Formula  Symmetry  Functional  Result
TaPt6Sn  P4/mmm  r²SCAN  mass per unit volume 19.03 g cm⁻³; average nearest-neighbour interatomic distance 2.776 Å; lattice constant a 3.993 Å; lattice parameter c 8.047 Å; mean distance d_avg of the 12 nearest atoms from the Ta site 2.782 Å
Ti2Nb2Cu3  P3m1  HSE  computed band gap Eg 0.00 eV